{"formula": "sinoite (Si2N2O)", "case": "vanadium-on-Si substitution, charge 0, spin 1/2, about C1 symmetry, nucleus: Si with 1 O at 1.62 Å and 3 N at 1.71 to 1.73 Å, 3.07 Å from the atom with the most spin", "xc": "HSE06", "remark": "the isotropic part lacks core polarization", "smallest-magnitude principal value of the ²⁹Si hyperfine tensor [MHz]": -9.25, "median-magnitude eigenvalue of A(²⁹Si) [MHz]": -9.85, "²⁹Si A-tensor eigenvalue of greatest magnitude [MHz]": -11.7}
{"formula": "4H-SiC", "case": "complex of H in an interstitial position and a vanadium-on-Si substitution, 4H polytype, charge -2, spin 1, on the quasi-cubic site of Si, about Cs symmetry, nucleus: Si with 4 C at 1.83 to 1.90 Å, 3.16 Å from the atom with the most spin, mean of 3 alike", "xc": "HSE06", "remark": "the isotropic part lacks core polarization", "smallest-magnitude principal value of the ²⁹Si hyperfine tensor [MHz]": -13.7, "median-magnitude eigenvalue of A(²⁹Si) [MHz]": -13.9, "²⁹Si A-tensor eigenvalue of greatest magnitude [MHz]": -15.8}